Computed values

(100) Pd5B2 surface (C2/c) by RPBE -> ΔE_H (RPBE) 0.06 eV, ΔE_OH* (RPBE) -0.56 eV, E_ads(H) − E_ads(OH) (RPBE) 0.62 eV
YHSe (P-6m2) by r²SCAN -> modulus of rigidity (G) 67 GPa, Young's modulus 160 GPa
(110) pyrochlore Gd2Hf2O7 surface by PET-MAD -> ΔE_ads of undissociated H2O (relaxed and computed with an ML potential) -1.06 eV
Ag2SiP2 (I-42d) by r²SCAN -> density 5.53 g cm⁻³, energy relative to competing phases -15 meV/atom, atomization energy per atom 3.55 eV per atom